Computed values

the gas-phase reaction Si(OCH3)3(CH2CH2CH3) + cyclo[OSiH2OSiH2OSiH2] → Si(OCH3)2(CH2CH2CH3)(OSiH2OSiH2OSiH2OCH3) (second reactant: a molecular model of a siloxane ring of three Si; surface modeled: silica) was studied in PBE0-D3(BJ)//ωB97X-D3(BJ) (remark: not checked against measurements; a lower saddle may exist), where its ΔH_TS (298 K, singlet, step 1 of 2, vs. separated reactants) equals 32.8 kJ mol⁻¹.